Calculated properties

compound	symmetry	case	functional	remark	cell parameter a [angstrom]
orthorhombic AgNCO	Cmcm	iron-on-silver substitution, 1 in 8	r2SCAN+rVV10	doubtful	3.606